* Si(111):H (1 H per top Si), etch step (*Si)GeHCl2 + H2O(g) → *SiH + GeHCl2(OH)(g) (H2O breaking the last Ge-Si back bond), supercell cross-section 1.15 nm²: transition-state theory on HSE06-D3(BJ)//r2SCAN+rVV10 (remark: r2SCAN+rVV10 missed its lab check on barriers) log10 of the reaction rate per free site in s⁻¹ from the gas phase at 1 Torr and 25 °C -28.8, log10 of the reaction rate per free site in s⁻¹ from the gas phase at 1 Torr and 250 °C -15.5, log10 of the reaction rate per free site in s⁻¹ from the gas phase at 1 Torr and 600 °C -8.3, log10 of the rate constant in s⁻¹ for reaction from the adsorbed state at 25 °C -23.3, log10 of the rate constant in s⁻¹ for reaction from the adsorbed state at 250 °C -8.8
* amorphous SiO2 with 4.1 OH per nm², etch step (*O)2SiF2 + PF5(g) → (*O)SiF3 + *OPF4 (PF5 breaking the Si-O back bond; once the site has reacted with 1 HF), at the Si that starts bonded to F at 1.57, F at 1.58, O at 1.59 and O at 1.61 Å, whose 1.59 Å bond breaks, 1.45 nm² cell: transition-state theory on HSE06-D3(BJ)//r2SCAN+rVV10 (remark: r2SCAN+rVV10 missed its lab check on barriers; one patch of a glass that a learned potential made; one site of one small amorphous model; the surface is metastable, as it has a lower form) log10 of the reaction rate per free site in s⁻¹ from the gas phase at 1 Torr and 25 °C -16.5, log10 of the reaction rate per free site in s⁻¹ from the gas phase at 1 Torr and 250 °C -9.5, log10 of the reaction rate per free site in s⁻¹ from the gas phase at 1 Torr and 600 °C -5.6, log10 of the rate constant in s⁻¹ for reaction from the adsorbed state at 25 °C -13.3, log10 of the rate constant in s⁻¹ for reaction from the adsorbed state at 250 °C -3.0, log10 of the rate constant in s⁻¹ for reaction from the adsorbed state at 600 °C 2.5